{"formula": "orthorhombic ZrGeTe4(010) deposited on ilmenite-type CaSnO3(10-14)", "xc": "r2SCAN+rVV10", "work of separation [J/m²]": 0.35, "shortest distance across [Å]": 2.44, "interface dipole [eV]": -0.06}
{"formula": "tetragonal TaO2(100) deposited on orthorhombic Ag3PS4(010)", "xc": "r2SCAN+rVV10", "remark": "this method failed a lab check: work of separation", "work of separation [J/m²]": 0.51}
{"formula": "hexagonal CdSe(0001)A deposited on rhombohedral MnTiO3(0001)", "xc": "r2SCAN+rVV10", "work of separation [J/m²]": 0.79, "shortest distance across [Å]": 2.40, "interface dipole [eV]": 1.32}
{"formula": "orthorhombic K2S3(110) deposited on orthorhombic Au2O3(100)", "xc": "r2SCAN+rVV10", "work of separation [J/m²]": 1.15, "shortest distance across [Å]": 2.29, "interface dipole [eV]": -2.77}
{"formula": "P-62m Pt2Ge(11-21) on P-62m Pd2Ge(11-21)", "xc": "r2SCAN+rVV10", "work of separation [J/m²]": 2.98, "shortest distance across [Å]": 2.40, "contact potential [eV]": 0.32}
{"formula": "Fd-3m NdPt2(100) on I4/mmm WSi2(110)", "xc": "r2SCAN+rVV10", "work of separation [J/m²]": 3.33, "shortest distance across [Å]": 2.32, "contact potential [eV]": 0.03}
{"formula": "tetragonal Cu2ZnGeS4(001) deposited on cubic ScN(100)", "xc": "r2SCAN+rVV10", "work of separation [J/m²]": 1.12, "shortest distance across [Å]": 1.94, "interface dipole [eV]": 1.01}
{"formula": "Ti(0001) on TiN(110) (rock salt structure)", "xc": "r2SCAN+rVV10", "remark": "this method failed its lab check", "work of separation [J/m²]": 4.76, "work of adhesion (at most twice the metal's surface energy) [J/m²]": 4.76, "contact angle [degrees]": 12}
{"formula": "Ga(010) in contact with TiN(110) (rock salt type)", "xc": "r2SCAN+rVV10", "work of separation [J/m²]": 2.36, "work of adhesion (at most twice the metal's surface energy) [J/m²]": 2.36, "spacing [Å]": 2.08}
{"formula": "hexagonal BaAg5(10-10) deposited on rhombohedral CuAlO2(01-12)", "xc": "r2SCAN+rVV10", "remark": "this method failed a lab check: work of separation", "work of separation [J/m²]": 1.07}
{"formula": "tetragonal NbTe4(100) deposited on bcc Cr(100)", "xc": "r2SCAN+rVV10", "work of separation [J/m²]": 1.56, "shortest distance across [Å]": 2.61, "contact potential [eV]": 1.07}
{"formula": "cubic TaC(100) deposited on body-centered cubic Ta(110)", "xc": "r2SCAN+rVV10", "work of separation [J/m²]": 4.34, "shortest distance across [Å]": 2.15, "contact potential [eV]": -1.21}
{"formula": "TiN(001) in contact with NbSi2(0001) (C40 type)", "xc": "r2SCAN+rVV10", "work of separation [J/m²]": 2.46, "work of adhesion (at most twice the metal's surface energy) [J/m²]": 2.46, "spacing [Å]": 2.38}
{"formula": "stack of two SnP2S6 monolayers", "xc": "r2SCAN+rVV10", "remark": "this method failed a lab check: work of separation", "work of separation [J/m²]": 0.242}
{"formula": "F-43m BN(100) on R3m GeTe(11-20)", "xc": "r2SCAN+rVV10", "work of separation [J/m²]": 0.87, "shortest distance across [Å]": 1.96, "interface dipole [eV]": -0.22}
{"formula": "P6/mmm ScB2(0001) on R-3 CaSnO3(0001)", "xc": "r2SCAN+rVV10", "remark": "this method failed a lab check: work of separation", "work of separation [J/m²]": 4.24}